DFT results

HgBiAs (space group R3m), (11-20) face, d_slab = 10.0 Å
functional: HSE12s+SOC
remark: doubtful: this k-mesh is coarse for a metal
electron affinity: 3.8 eV

Hf2Zr2Al2C5 (space group Cm)
functional: TPSS
density of states within about 0.4 eV of the Fermi level: 0.315 states/eV per atom

Zr5MoRh4 (space group P4/mmm), (110) face, d_slab = 7.0 Å
functional: rMS-RPBEl
remark: doubtful: it includes the strain energy of another functional's geometry
surface energy: 1.7 J/m²

SiBiTe3, two-dimensional (2D) nanosheet
functional: PBEsol
electron affinity: 3.9 eV